Calculated properties

Within GGA-PBEsol, the Mo adatom on bcc Mo(211) (ideal cut) (remark: the same calculation in r2SCAN missed its lab check) is found to have an energy barrier to migration parallel to [$\bar{1}$11] of 0.63 eV, an E$_f$ + E$_m$ for diffusion parallel to [$\bar{1}$11] of 1.66 eV, a hopping barrier across [$\bar{1}$11] of 1.20 eV and an E$_{act}$ for diffusion across [$\bar{1}$11] (formation energy + hopping barrier) of 2.23 eV.

Within r²SCAN+rVV10, TiCl4 adsorbed on a free monolayer of MoS2, with one top S in 16 missing (coverage 0.72 per nm², intact) is found to have an adsorbate net charge from Bader analysis of -0.02 e and a vacuum level shift upon adsorption of -0.01 eV.

the reaction NiHCl* → NiCl* + H* on Ni(111) was studied in RPBE//rev-vdW-DF2 (remark: this method puts whole depositions too far uphill), where its reaction energy with each species adsorbed separately equals 0.14 eV.

A C atom (in C9H9O3Ru; bonded to 2 H and C, and to Ru of the surface) of the adsorbed product of the step Ru(dmbd)(CO)3 → C9H9O3Ru* + H* (Ru(dmbd)(CO)3 dissociates at a C-H bond of one of the diene's methyls; dmbd = 2,3-dimethylbutadiene) on Ru(0001) surface with a 1/4 ML p(2×2) oxygen adlayer in hcp hollow sites (areal coverage of 0.99 per square nanometer) was studied in r²SCAN ΔSCF on r²SCAN+rVV10 geometries (remark: not checked against measurements; the product may have lower forms), where its core-level C 1s binding-energy shift (relative to C bonded to 2 H, C and Ru in gaseous Ru(dmbd)(CO)3, after adding the adsorbate-free surface's work function) equals -1.53 eV, its initial-state part of the C 1s shift (relative to C bonded to 2 H, C and Ru in gaseous Ru(dmbd)(CO)3, after adding the adsorbate-free surface's work function) equals 0.72 eV and its final-state (screening) part of the C 1s shift (relative to C bonded to 2 H, C and Ru in gaseous Ru(dmbd)(CO)3, after adding the adsorbate-free surface's work function) equals -2.25 eV.

Within r²SCAN+rVV10, initially bare InP(110), after adsorbing 0.7 HBr per nm² (1.47 nm² cell) is found to have an avg. Bader partial charge prior to modification, surface P binding 1 added H of -0.82 e, a mean Bader charge of surface P bonded to 1 added H, after modification of -0.15 e, a mean P–In back-bond length before modification, for back bonds that stay intact, surface P bonded to 1 of the added H of 2.528 Å and an average length of the unbroken P–In back bonds after surface modification, for surface P atoms with 1 added H attached of 2.579 Å.

Within LAK on r²SCAN geometries, an O atom (neighbours Ga at 1.83 Å (which has 3 O), Ga at 1.91 Å (4 O), In at 2.17 Å (5 O); 3.24 Å from the defect) at an O vacancy (charge +1; the missing O was bonded to 1 In and 1 Ga; nearest metals Ga at 1.9 Å, In at 1.9 Å, In at 3.2 Å, Zn at 3.5 Å and Zn at 3.9 Å) in low-density amorphous InGaZnO$_4$ (4.75 g/cm³) (remark: not checked against measurements; a learned potential made the glass; this form is never the stable one in HSE06) is found to have an isotropic ¹⁷O hyperfine constant a$_{iso}$ of -45.4 MHz, a principal ¹⁷O HFCC (smallest in magnitude) of -34.0 MHz, a principal ¹⁷O hyperfine coupling constant of intermediate magnitude of -34.4 MHz and a ¹⁷O hyperfine principal value (largest in magnitude) of -67.8 MHz.

Ta-for-Mo substitution in amorphous MoN (site-averaged) was studied in PBEsol on r²SCAN geometries (remark: not checked against measurements; a learned potential made the glass; sites were chosen for an easy hop of the host's atom), where its barrier to jump into a neighbouring Mo vacancy equals 0.99 eV.

An In atom (bonded to 6 O; 3.32 Å from the defect) at interstitial H (charge -1; as a hydroxyl; nearest metals Zn at 2.5 Å, In at 2.6 Å, In at 2.6 Å, In at 3.0 Å and In at 3.3 Å) in amorphous In-Ga-Zn oxide (In:Ga:Zn = 10:1:1) was studied in HSE06 on r²SCAN geometries (remark: such values missed their lab check, which had only other elements; a learned potential made the glass; it may ionize in a larger cell; metals trap two of the electrons, and in HSE06 such forms are almost never as stable as charge +1; the sign means little, as η is near 1), where its C_Q (e²qQ/h) of ¹¹⁵In equals 206 MHz.

Within r²SCAN on r²SCAN+rVV10 geometries, a surface Si atom (bonded to Si and 4 Ti, and to W of the adsorbate; 0.1 Å below the adsorbate-free surface's top heavy atom; one of 2 alike) beside reacted WF6 (split into F4W (on Si and Ti), F (on Si and Ti) and F (on Ti)) on clean C54-TiSi$_2$(001) slab (areal coverage of 0.64 per square nanometer) (remark: the thin slab distorts; the surface is metastable, as it has a lower form; other products may be lower) is found to have a ground-state q$_{Bader}$(Si) of -0.48 e, a Bader charge on Si in the core-hole state, including the charge of the hole of -1.10 e and an initial-state Si 2p3/2 CLS range over like atoms (max − min) of 0.12 eV.

The jump of one solute Mg atom into a neighboring Nb vacancy in Nb (space group Im-3m) (2.86 Å jump with fractional vector 0.5, 0.5, 0.5) was studied in GGA-PBEsol (remark: not checked against measurements), where its migration barrier equals 0.51 eV.

Within HSE, a Si dangling bond (backed by three N) with added S near the interface of SiO2 on Si3N4 (2.0 Å from interface 1 on the amorphous Si$_3$N$_4$ side) (remark: one site in one model; the site was built around H, so may be tight; a lower structure may be missing; not checked against measurements) is found to have a binding energy of S relative to a free S atom (positive if bound), charge state 0 before and after binding of 3.71 eV, a binding energy of S relative to a free S atom (positive if bound), charge state -1 before and after binding of 4.99 eV, a binding energy of S relative to a free S atom (positive if bound), Fermi level at midgap of amorphous Si$_3$N$_4$ of 4.43 eV and a binding energy of S relative to a free S atom (positive if bound), Fermi level at the CBM of amorphous Si$_3$N$_4$ of 4.99 eV.

A C atom (in C9H23HfN2O; bonded to 2 H, N and C; one of 2 alike) of the adsorbed product of the step O-Hf(NEtMe)3* + iPrOH → O-Hf(NEtMe)2(OiPr)* + HNEtMe (earlier: Hf(NEtMe)4 binds at O-H and loses NEtMe as HNEtMe) on α-cristobalite SiO$_2$ (101) with silanol number α$_{OH}$ = 4.9 nm⁻² (single silanols) (areal coverage of 0.61 per square nanometer) was studied in HSE06 ΔSCF on r²SCAN+rVV10 geometries (remark: not checked against measurements; the product may have lower forms), where its ΔBE(C 1s) vs. gas-phase TEMAHf (reference C bonded to 2 H, N and C) equals -0.25 eV.

Within HISS, an interstitially incorporated O$_2$ molecule in amorphous indium-gallium oxide (In:Ga molar ratio of 1:1) (void-adjacent site where it sits as triplet O$_2$ in charge state 0, neither O bonded to a metal, E$_F$ at the CBM, relative to O$_2$ gas) (remark: a learned potential made the glass; not checked against measurements, and a related check on crystals missed; without dispersion; one site in one model; includes a lasting rearrangement of the glass) is found to have an E$_{form}$, charge state -2 of -1.61 eV.

A surface O atom (bonded to 3 Mg, and to Hf of the adsorbate; 0.1 Å above the adsorbate-free surface's top heavy atom) beside the adsorbed product of the step O-H* + HfCl4 → O-HfCl3* + HCl on hydroxylated MgO(111), with 13.1 bridging OH per nm² (coverage 1.09 per nm²) was studied in r²SCAN+rVV10 (remark: the product may have lower forms), where its shortest O–Mg bond length equals 2.04 Å, its O-Mg bond length (max) equals 2.11 Å and its length of the O-Hf bond to the adsorbed species equals 1.93 Å.

Within rev-vdW-DF2, atomic Cl on the Al-terminated Al3Ta(110) surface (1.4 Cl atoms/nm², most stable site) is found to have a Cl local vibrational mode (LVM) frequency, lowest of three, host frozen of 78 1/cm, a Cl vibrational frequency (second highest of three modes, frozen lattice) of 91 1/cm and a Cl vibrational frequency (highest of three modes, frozen lattice) of 226 1/cm.

a 2-atom Zn cluster on W(110) (unreacted with the surface) was studied in RPBE (remark: the same calculation in r2SCAN+rVV10 missed its lab check), where its energy of the heaped or upright form less the flat-lying form equals 0.87 eV.

Cu on Ga's site in α-Ga2O3 (space group R-3c) was studied in DD-RSH-CAM (remark: this method missed its lab check on levels), where its zero-phonon transition energy for electron capture by the q = 0 defect equals 3.35 eV, its relaxation energy E$_{rel}$ (electron capture, initial charge 0) equals 1.28 eV, its mean energy of the phonons coupled to electron capture by a center of charge 0 equals 76 meV, its lower limit on the Huang–Rhys factor for electron capture by a center of charge 0 equals 16.9, its classical barrier for nonradiative electron capture in the 0 charge state equals 0.83 eV and its emission maximum assuming radiative electron capture by a center of charge 0 equals 2.07 eV.

Within r²SCAN, an In atom (with a share of the trapped electrons; neighbours O at 2.19, 2.30, 2.31, 2.38 and 2.53 Å; nearest metal In at 3.03 Å; 1.86 Å from the defect) at an O vacancy (charge 0; the missing O was bonded to 4 In; nearest metals In at 1.9 Å, In at 2.1 Å, In at 2.2 Å, In at 2.6 Å and In at 3.6 Å) in amorphous In-Ga mixed oxide with a molar In-to-Ga ratio of 2:1 (remark: not checked against measurements; a learned potential made the glass; it may ionize in a larger cell; with the core hole its sign may differ) is found to have an initial-state In 1s core-level binding energy shift relative to the In average in the defect-free film of 0.50 eV and an initial-state ΔBE(In 1s) vs. the same atom without the defect of 0.44 eV.

a free-standing (011) film of 8 cation layers cut from polar orthorhombic (Pmn21) HfO2 (indexed on a 3.4 × 5.1 × 3.8 Å cell, bare, faces named by its polarization as cut) was studied in r²SCAN+rVV10 (remark: not checked against measurements; the film left that phase as it relaxed, and what it became depends on the search; the phase may yet survive in DFT; a lower form may have been missed), where its mean cation–O bond length for 2-coordinate O on the negatively polarized surface equals 1.98 Å, its ⟨q$_{Bader}$⟩ of O bound to 2 cations at the P− face equals -1.22 e, its mean cation–O bond length for 3-coordinate O on the negatively polarized surface equals 2.13 Å, its ⟨q$_{Bader}$⟩ of O bound to 3 cations at the P− face equals -1.33 e, its mean cation–O bond length for 4-coordinate O on the negatively polarized surface equals 2.19 Å and its ⟨q$_{Bader}$⟩ of O bound to 4 cations at the P− face equals -1.35 e.

Within r²SCAN, Sm-doped antipolar orthorhombic Pbca HfO$_2$ with 18.8% Sm on the cation sites and 4.69% charge-compensating O vacancies on the O sites (unstressed, disorder represented by a single Hf$_{26}$Sm$_6$O$_{61}$ quasirandom cell) (remark: not checked against measurements; a more distorted form of the stress-free antipolar phase is lower) is found to have a smallest pseudocubic lattice constant of 5.122 Å, a middle pseudocubic lattice parameter of 5.162 Å and a largest pseudocubic lattice parameter of 5.261 Å.

Within rev-vdW-DF2, the AlH(CH3)2* + TiI4* ⟶ AlH(CH3)2I* + TiI3* step at the Al-terminated γ-TiAl (110) slab (remark: this method missed its lab check; an adsorbed state has a lower form, perhaps behind a barrier; close to its periodic image, so may depend on the cell's size; only an estimate, as no saddle converged; the top lies below the separated reactants or products) is found to have an E$_{act}$ vs. separately adsorbed reactants of -1.40 eV.

Interstitial Co in FeSi-type RuSi (space group P213) (in the growth that favours it most, with chemical potentials relative to the elements of 0 eV for Co) was studied in r²SCAN with HSE06 band edges (remark: an unsure finite-size correction; a lower state may be missing; the defect may not keep this charge in a larger cell; not checked against measurements), where its formation energy (charge +3, Fermi level at VBM) equals 3.12 eV, its formation energy (charge +2, Fermi level at VBM) equals 2.90 eV, its formation energy (charge -2, Fermi level at VBM) equals 4.70 eV and its formation energy (charge -3, Fermi level at VBM) equals 5.45 eV.

the first transition state in the aqueous cleavage of the Si-O bond of SiH(SiH3)2-OH (a cluster model of silicon) by HF2⁻ (3 further explicit waters, etchant at 1 mol/L, associative path; at this point: Si-F forms and 2 H transfers) was studied in ωB97M-V/SMD//B3LYP-D4, where its Wiberg bond order between the central Si and the leaving O equals 0.71, its IAO partial charge of the central Si equals 0.75 e, its IAO charge on the leaving O equals -0.89 e and its Si-F Wiberg bond order (forming bond) equals 0.19.

Within transition-state theory on rev-vdW-DF2//r²SCAN+rVV10 (no better than guessing on published processes), the initial uptake of methoxo(methyl)bis(methylcyclopentadienyl)hafnium after the inhibitor acetylacetone (enol) (100 Pa; a full layer wherever it stays) on clean W(110) surface versus an a-SiO$_2$ surface with 4.1 OH groups per nm² (precursor partial pressure 10 Pa) (remark: this method missed its lab check on sticking probabilities; first steps on ideal surfaces, not a film's selectivity; one patch of a glass that a learned potential made; the reference surface relaxed to a lower form; the slab has a lower form; this approach missed its lab check on selectivity; uptake on W(110) may be too high) is found to have a base-10 logarithm of the uptake rate on W(110) relative to SiO$_2$ at 150 °C of -20.0, a base-10 logarithm of the uptake rate on W(110) relative to SiO$_2$ at 250 °C of -16.9 and a base-10 logarithm of the uptake rate on W(110) relative to SiO$_2$ at 350 °C of -14.3.

Randomly placed interstitial O atoms in Co (space group P63/mmc) (6.2 per 100 lattice sites, begun with parallel moments) was studied in r²SCAN on PBEsol geometries (remark: this functional tends to overestimate metals' moments), where its N(E$_F$) equals 0.74 states/(eV atom).

Within G₀W₀@r²SCAN + r²SCAN relaxation energies, a Pd-on-Cu substitution in cuprite Cu$_2$O (remark: spin-orbit coupling matters here, and is left out; less sure for a partly filled d or f shell; not converged with the cell's size; not checked against measurements) is found to have an acceptor ionization energy (0/-) of 1.07 eV.

Within LDA on r²SCAN+rVV10 geometries, a freestanding Hf$_{0.5}$Zr$_{0.5}$O$_2$ membrane with (110) faces and 6 cation layers, derived from the tetragonal P42/nmc polymorph (orientation referred to a 3.6 Å × 3.6 Å × 5.2 Å cell, cation planes alternately Hf and Zr, peroxide formed by adding 1 O per 26 Å² to each face) (remark: not checked against measurements) is found to have an E(parent bulk) − E(monoclinic P21/c bulk) of 84.7 meV per cation.

the IrSi(011) slab with one Ti atom substituted at the Ir site 3.5 Å below its Si-terminated surface (c > a > b cell setting) was studied in rev-vdW-DF2, where its height h of Ti above the top atoms of the bare surface equals -3.30 Å, its deviation of the titanium atom from the regular lattice position equals 0.22 Å, its shortest Ti–Si distance equals 2.58 Å, its shortest Ti–Ir distance equals 2.64 Å, its Bader charge of the titanium atom equals 1.32 e and its largest atomic displacement in the host lattice equals 0.26 Å.

Within r²SCAN, hydrogen interstitial in a-In$_2$O$_3$ (charge +1, hydroxyl O bonded to In at 2.17 and 2.35 Å, next O at 1.71 Å from H) (remark: a learned potential made the glass; this method's wavenumbers just missed their lab check) is found to have a harmonic O-H stretching frequency of 3106 1/cm, a d(O–H) of 0.995 Å and a q$_{Bader}$(H) of 0.58 e.

Within DD-RSH-CAM, interstitial Al in Pb2ZrTiO6 (space group R3m) (remark: a lower state may be missing; this method missed its lab check on levels) is found to have a full width at half maximum of the emission band at 300 K for hole capture at charge +2 of 0.77 eV.

YSi (space group Cmcm) (0.2 at.% Y-rich) was studied in r²SCAN + transition-state theory with r²SCAN vibrations (remark: this method missed its lab check on diffusion in compounds; a lower path may exist), where its local Arrhenius slope −k$_B$ ∂ln D/∂(1/T) at 300 °C for net-transport, non-tracer D of whole formula units along b equals 4.63 eV, its lg(D$_{∥b}$/(cm²/s)) for net, non-tracer transport of complete formula units, T = 100 °C equals -62.8, its lg(D$_{∥b}$/(cm²/s)) for net, non-tracer transport of complete formula units, T = 300 °C equals -41.0, its lg(D$_{∥b}$/(cm²/s)) for net, non-tracer transport of complete formula units, T = 400 °C equals -35.0, its D$_0$,b(formula unit), net transport, not tracer equals 0.5 cm²/s and its ΔV* of the net-transport diffusivity of whole formula units (not tracer), along b equals 1.43 atomic volumes.

gaseous CoF4⁻ (quintet, anion of: cobalt tetrafluoride) was studied in ωB97X-D3(BJ), where its zero point energy (ZPE) equals 0.193 eV, its lowest vibrational frequency in the harmonic approximation equals 44 1/cm and its highest harmonic frequency ω$_{max}$ equals 635 1/cm.